Computed values

Compound  Space group  Functional  Calculated VBM–CBM gap [eV]
Tl4Al3Ge3O12F  P-43n  HSE06  4.85
Y2Hf3O9  P-1  HSE06  5.79
Ti4Ta2O13  C2/c  r2SCANh  3.36
Zr5Sn3S  P63/mcm  r2SCAN  0.00
Nb5MoNiCuB6  Cm  r2SCAN  0.00
NiPd3O8  P-3m1  r2SCAN  1.21
ScAlSe3  R3m  r2SCAN+rVV10  1.59
Ba2AgF8  Immm  HSE06  3.03